Q: What does r²SCAN+rVV10 give for wurtzite-type AlN with gallium substituted on 16.7% and gadolinium on 16.7% of the cation sites (zero stress, one Al32Ga8Gd8N48 SQS supercell, best unconstrained minimum-energy path found for switching 48 f.u.) (remark: not checked against measurements)?
A: The ΔEsw (switching barrier) is 69.4 meV per formula unit.

Task: estimate the RPBE result for aluminum arsenide (AlAs) [No. 216] (shear plane (110), shear direction [001], remaining stresses zero).
Answer: shear component of the Cauchy stress at an imposed shear strain of 21% 10.3 GPa, shear component of the Cauchy stress at an imposed shear strain of 24.5% 11.7 GPa, shear component of the Cauchy stress at an imposed shear strain of 28% 12.7 GPa and shear component of the Cauchy stress at an imposed shear strain of 29.8% 13.0 GPa

Q: What does LAK on r²SCAN geometries give for a Ga atom (bonded to 4 O at 1.84 to 1.91 Å) in Ga2O3 with an amorphous structure (defect-free, melt-quenched sample 7) (remark: such values missed their lab check; a learned potential made the glass)?
A: The ⁷¹Ga QCC (C_Q) is 18.2 MHz.

Q: What does DD-RSH-CAM give for interstitial Co in zinc-blende GaSb [F-43m] (remark: a lower state may be missing; a further charge may be stable; this method missed its lab check)?
A: The highest stable charge state is 1 e and the lower limit of the stable charge states is 0.00 e.